Simulation summary

crystal  space group  system  method  theoretical band gap E$_g$ [eV]
Ni$_5$Pt  P$\bar{6}$m2  -0.75% (0001) biaxial strain  HSEsol  0.0
Se$_4$SnZr  C2/m  using the ZrTiSe$_4$ cell parameters  DFT (r2SCAN)  0.0
Cd5S2Se2Te  Imm2  -  hybrid DFT (HSE06)  1.4
AgCu$_2$InS$_4$  I$\bar{4}$2m  using the AgCu$_2$GaS$_4$ cell parameters  DFT (r2SCAN)  0.0
chalcopyrite MgP$_2$Sn  -  under uniaxial strain of +3.6% in the [110] direction  DFT (PBEsol)  1.1
InN$_3$Sc$_2$  Immm  under uniaxial strain of +2% in the [100] direction  MS0  1.6
Na$_6$OPo$_2$  P$\bar{3}$m1  -  hybrid DFT (HSE06)  1.4
AuGa$_3$Sc$_4$  P4/mmm  -  hybrid DFT (HSE06)  0.0
FeMn$_2$Ti$_3$  P4/mmm  -3% (001) biaxial strain  PBEsol+SOC  0.0
Al$_4$As$_4$BSb  I$\bar{4}$m2  -  DFT (r2SCAN)  0.6
copper(I) tetracyanoborate  P$\bar{4}$3m  -  GW (G0W0@LDA)  5.2
CdSe$_3$TeZn$_3$  R3m  -  HISS  2.2